Calculated properties

Ba<sub>2</sub>CN<sub>2</sub>Br<sub>2</sub> (No. 12), -1% biaxial strain in the (001) plane; DD-RSH-CAM+SOC; theoretical band gap E<sub>g</sub>: 6.4 eV
Ca<sub>2</sub>Mg<sub>2</sub>PAsI<sub>2</sub> (No. 10); LDA; theoretical band gap E<sub>g</sub>: 0.7 eV
Nb<sub>4</sub>N<sub>2</sub>SnS (No. 187); MS2; theoretical band gap E<sub>g</sub>: 0.0 eV
rock-salt BaTe (No. 225), +3% biaxial strain in the (110) plane; GW (G₀W₀@PBE); theoretical band gap E<sub>g</sub>: 2.5 eV
In2Al5N4As3 (R3m); r2SCAN; theoretical band gap E<sub>g</sub>: 0.0 eV
Na<sub>2</sub>ThAs<sub>2</sub> (No. 164), +2.4% biaxial strain in the (11-20) plane, other dimensions held; WC; theoretical band gap E<sub>g</sub>: 1.2 eV
Kr (Pm-3n); LDA; theoretical band gap E<sub>g</sub>: 6.5 eV; vs measured: Kr (solid): band gap = 11.6 eV (between occupied and unoccupied single-particle bands)
Y<sub>2</sub>NiN<sub>2</sub> (No. 139); WC; theoretical band gap E<sub>g</sub>: 0.0 eV
MgHgZn2S4 (R3m), -1.2% biaxial strain in the (0001) plane; DD-RSH-CAM; theoretical band gap E<sub>g</sub>: 2.5 eV
Al4PBiSb2 (P-4m2); AM05; theoretical band gap E<sub>g</sub>: 0.5 eV
PdNiF<sub>6</sub> (No. 148); HSE06; theoretical band gap E<sub>g</sub>: 3.1 eV
HgPb<sub>3</sub>S<sub>4</sub> (No. 215); r2SCAN; theoretical band gap E<sub>g</sub>: 0.2 eV
Ta<sub>2</sub>PtPd (No. 65), +0.5% biaxial strain in the (001) plane; optB88-vdW; theoretical band gap E<sub>g</sub>: 0.0 eV
ordered CuIn<sub>0.5</sub>Ga<sub>0.5</sub>Se<sub>2</sub> (No. 82), +1% uniaxial strain along [110]; HSE06; theoretical band gap E<sub>g</sub>: 1.1 eV
BaAg<sub>2</sub>SiS<sub>3</sub>Se (No. 1); HSE06; theoretical band gap E<sub>g</sub>: 1.8 eV
Zn<sub>6</sub>SeO<sub>5</sub> (No. 157); DD-RSH-CAM; theoretical band gap E<sub>g</sub>: 3.2 eV
ordered AuGa<sub>0.5</sub>Al<sub>0.5</sub>O<sub>2</sub> (No. 58); PBE0; theoretical band gap E<sub>g</sub>: 2.2 eV
ordered In<sub>0.75</sub>Al<sub>0.25</sub>P<sub>0.25</sub>As<sub>0.75</sub> (No. 160); HSE06; theoretical band gap E<sub>g</sub>: 1.1 eV
Al<sub>5</sub>NAs<sub>2</sub>PSb (No. 8); HSE06; theoretical band gap E<sub>g</sub>: 0.0 eV
CuCd<sub>2</sub>GaSe<sub>4</sub> (No. 82); HSE12s; theoretical band gap E<sub>g</sub>: 1.5 eV
PtRuCuAl<sub>3</sub> (No. 25); PBEsol; theoretical band gap E<sub>g</sub>: 0.0 eV
SnCd<sub>2</sub>SSe<sub>2</sub> (No. 156); sX-LDA; theoretical band gap E<sub>g</sub>: 0.2 eV
PbZnSe<sub>2</sub> (No. 8); TASK; theoretical band gap E<sub>g</sub>: 1.5 eV
Mg2ScPd2 (C2/m); HISS+SOC (remark: doubtful: it relaxed to a cell whose proportions differ from the given one's by over 8%); theoretical band gap E<sub>g</sub>: 0.0 eV
wurtzite MgTe; GW (G₀W₀@r2SCAN); theoretical band gap E<sub>g</sub>: 4.1 eV; vs measured: band gap = 3.49 eV (β, wurtzite, direct)
B<sub>2</sub>NP (No. 160); GFN1-xTB (tight binding); theoretical band gap E<sub>g</sub>: 1.0 eV
ZrS<sub>2</sub> (No. 186), -1.5% biaxial strain in the (0001) plane; RS-DDH; theoretical band gap E<sub>g</sub>: 1.6 eV; vs measured: unstrained ZrS2 (P-3m1): band gap = 1.82 eV
MgO (Pm-3n); GW (G₀W₀@HSE06); theoretical band gap E<sub>g</sub>: 5.9 eV; vs measured: MgO (magnesia, Fm-3m): band gap = 7.8 eV
ordered In<sub>0.2</sub>Al<sub>0.8</sub>P<sub>0.8</sub>Sb<sub>0.2</sub> (No. 160), -3% uniaxial strain along [11-20]; GAM; theoretical band gap E<sub>g</sub>: 0.2 eV
ScBiSbInO<sub>6</sub> (No. 146); HSEsol; theoretical band gap E<sub>g</sub>: 3.8 eV
Zr<sub>2</sub>CN (No. 156), on the lattice of Ti2CN; HSE06; theoretical band gap E<sub>g</sub>: 0.0 eV
Li<sub>2</sub>LuBiTe<sub>4</sub> (No. 10); HISS+SOC; theoretical band gap E<sub>g</sub>: 1.3 eV